Within DFT-r2SCAN, S substituting for Co at the Σ5 (310)[001] symmetric tilt grain boundary in fluorite CoSi2 (solute concentration per unit boundary area: 1.12 nm⁻²) (remark: not checked against measurements; a lower structure may exist; a lower, rearranged form isn't counted) is found to have a ΔE_seg, most stable site, referenced to the like site in bulk CoSi₂ (negative for binding) of -0.48 eV.